First-principles data

WNi7 in P-6m2 / LDA / formation energy: -0.05 eV atom⁻¹
Ba3MoS6 in C2/m / HSE06 / computed electronic band gap: 0.62 eV
LiLa2FeO6 in R-3, -3% (11-20) biaxial strain / PBEsol (remark: not the ground state) / largest atomic spin magnetic moment: 2.192 Bohr magnetons / E_strain: 16.58 meV atom⁻¹ / average in-plane stress (σxx + σyy)/2 (tensile > 0): -8.634 GPa
In5AlGa2PAs7 in Pm, -3% (100) biaxial strain / B3PW91 / computed minimum direct band gap: 1.090 eV
Ca3TeO6 in R-3 / MACE-MPA-0 (machine-learned potential) / formation energy: -2.54 eV atom⁻¹
K2Al3 in I4/mmm / PBEsol / volume: 29.6 Å³/atom
Mn2Fe3Pd3 in R-3m / PBEsol (remark: not the ground state) / volume: 13.3 Å³/atom
ordered Sn0.3Si0.7 in Cm / AM05 / computed electronic band gap: 0.19 eV
MgV2O2F8 in C2/m, +2% (001) biaxial strain / HSE06+D3 / volume: 14.6 Å³/atom
MgPb3Se2Te2 in Cmm2 / PET-MAD-S 1.6 (machine-learned potential) / formation energy: -0.71 eV atom⁻¹
Ba2CuO3 in Immm, -2.4% biaxial strain in the (001) plane / PET-OMAD-S (machine-learned potential) / volume: 16.2 Å³/atom
TiPtO4 in Imm2 / rev-vdW-DF2 / volume: 10.8 Å³/atom
Ni3Fe in I4/mmm / HSE06 / computed electronic band gap: 0.00 eV
Ti6In6P2N in C2/m / r2SCAN / N(E) within ~0.4 eV of EF: 0.563 states/eV per atom
WMo4Al3 in I4/mcm / PBEsol / volume: 15.1 Å³/atom
Zr8Cu2GaPd in P422 / PBEsol / N(E) within ~0.4 eV of EF: 1.205 states/eV per atom